monoclinic HfO2 (P21/c), N on O's site next to interstitial Cu, charge +1, spin 1/2, on the O site with 3 Hf at a mean 2.08 Å, about C1 symmetry, nucleus: Hf with 7 O at 2.04 to 2.23 Å and 1 Cu at 2.54 Å, 2.54 Å from the atom with the most spin by HSE → Voronoi spin population of the atom -0.005 electrons, integrated d spin density inside the atomic PAW sphere -0.004 electrons
diamond cubic Si (Fd-3m), Ga on Si's site next to interstitial Cr, charge 0, spin 5/2, about C3v symmetry, nucleus: Si with 4 Si at 2.32 to 2.35 Å, 4.82 Å from the atom with the most spin, mean of 3 alike by HSE → Voronoi spin population of the atom 0.013 electrons, PAW-sphere s spin population of the atom 0.003 electrons, N_p↑ − N_p↓ in the atom's PAW sphere 0.001 electrons, integrated d spin density inside the atomic PAW sphere 0.002 electrons
HfZrO4 (HZO) (#7), N_O-W_Hf, polar orthorhombic phase, Hf and Zr in alternate (001) planes, charge -1, spin 1, on the O site with 2 Hf and 2 Zr at a mean 2.19 Å, about C1 symmetry, nucleus: Zr with 6 O at 2.07 to 2.27 Å and 1 N at 2.09 Å, 3.4 Å from the atom with the most spin by DD-PBE0 on HSE06 geometries → Voronoi spin population of the atom 0.013 electrons
4H-silicon carbide, Mg_Si-Sc_Si, 4H polytype, charge 0, spin 3/2, on the hexagonal site of Si and the quasi-cubic site of Si, about Cs symmetry, nucleus: Sc with 4 C at 2.10 to 2.15 Å, part of the defect, 2.1 Å from the atom with the most spin by r2SCAN on HSE06 geometries (remark: the ground state is unsure) → Voronoi spin population of the atom 0.073 electrons
monoclinic zirconia (#14), Cl_O-F_O, charge -1, spin 1/2, on the O site with 3 Zr at a mean 2.09 Å and the O site with 3 Zr at a mean 2.09 Å, about C1 symmetry, nucleus: Zr with 7 O at 2.06 to 2.29 Å, 3.26 Å from the atom with the most spin by PBEsol on HSE06 geometries (remark: this charge is never the stable one) → Voronoi spin population of the atom 0.085 electrons
β-silicon nitride, Ir_Si, charge -2, spin 1/2, about C1 symmetry, nucleus: Ir with 5 N at 2.01 to 2.43 Å, part of the defect and with the most spin by HSE (remark: the ground state is unsure) → Voronoi spin population of the atom 0.641 electrons, PAW-sphere s spin population of the atom 0.076 electrons, N_p↑ − N_p↓ in the atom's PAW sphere 0.014 electrons, integrated d spin density inside the atomic PAW sphere 0.547 electrons, f-electron spin density integrated over the atomic PAW sphere 0.001 electrons
hexagonal lanthanum oxide (#164), Si_La-Sr_La, charge +1, spin 1/2, about C1 symmetry, nucleus: Si with 4 O at 1.65 to 1.67 Å, part of the defect, 3.4 Å from the atom with the most spin by PBEsol on HSE06 geometries (remark: a lower, rearranged state exists) → Voronoi spin population of the atom 0.001 electrons
zincblende gallium phosphide (#216), Cu_Ga, charge 0, spin 1, about C3v symmetry, nucleus: Ga with 4 P at 2.34 to 2.37 Å, 3.8 Å from the atom with the most spin, mean of 3 alike by HSE (remark: sensitive to the k-mesh) → Voronoi spin population of the atom 0.011 electrons, PAW-sphere s spin population of the atom 0.001 electrons, N_p↑ − N_p↓ in the atom's PAW sphere 0.012 electrons, integrated d spin density inside the atomic PAW sphere 0.003 electrons